First-principles data

Formula & Case & Method & Remark & Et − Ev (-1/-2), In0.5Ga0.5As [eV] \\
\hline
an As vacancy near the interface of Al2O3 on As-terminated In0.5Ga0.5As(001) & 6.8 Å into the In0.5Ga0.5As from interface 1, the upper As-terminated (001) face of In0.5Ga0.5As against Al2O3, at a site bonded to 2 Ga + 2 In & TASK & one site in one model; one charge is only metastable; includes a wider rearrangement of the stack; the same calculation in HSE06 missed its lab check & 1.01 \\